Compound, Space group, System, Functional, Remark, Computed electronic band gap [eV]
LaAg2SbO2Se2, "P4mm, #99", -, HSE06 hybrid DFT, -, 0.60
Hf2TaSe6, "R-3, #148", (0001) in-plane biaxial strain of +0.8%, HSE06+D3(BJ), -, 0.00
CaAuAg3, "I4mm, #107", constrained to the CaAuCd3 lattice, HSE12+SOC, -, 0.00
Cs2GeBr3Cl2I, Cm, -, DD-r²SCANH, -, 2.30
W2Mo2CrN5, P3m1, -, LDA (VWN), -, 0.00
Pb2Mg5S4Se3, R3m, on the lattice of Hg2Mg5S4Se3, HSE06 hybrid DFT, -, 1.59
TlMnF3, Pm-3m, "+2% uniaxial strain along [001], other dimensions held", AM05, -, 1.88
ordered Ba0.5Sr0.5LiSb, "P-3m1, #164", -, HSEsol, -, 1.16
Mo2Cu3Ni3, "P-6m2, #187", +1.2% [0001]/[11-20] shear strain, r2SCAN meta-GGA, -, 0.00
LuFe2CoC, "P4/mmm, #123", constrained to the ScFe2CoC lattice, rVV10, -, 0.00
CS2, "P4_2/mnm, #136", -, HSE06+D3, -, 4.07
ScFeC2, "P4/nmm, #129", -, HSE06 hybrid DFT, -, 0.00
Pd2Pb3, P63/mmc, -, HSE06 hybrid DFT, -, 0.00
PtPdCd4, "P4/mmm, #123", -, DFT (PBEsol), -, 0.00
Bi2TeO6, Cmce, -, HSE06 hybrid DFT, -, 2.79
TaNbN2, Imm2, -1% biaxial strain in the (001) plane, WC, -, 0.35
BaPd4O8, "R-3m, #166", -, HISS+SOC, doubtful, 0.58
Ba2Ni4Sn3Bi, "P-4m2, #115", -, DFT (PBEsol), -, 0.00
Pt2Sn5, "R-3m, #166", -, DFT-LDA, -, 0.00
Mg4RhPd2Ag, R-3m, +3% biaxial strain in the (0001) plane, HSE06 hybrid DFT, -, 0.00
PdIn5, "P4/mmm, #123", -, DFT-LDA, -, 0.00
Nb5CN4, "R-3m, #166", -, HSE06 hybrid DFT, -, 0.00
Mg3Y2O6, "R3m, #160", -, HSE06 hybrid DFT, -, 3.84
V3B4, "Immm, #71", +4.5% [001]/[010] shear strain, LAK, -, 0.00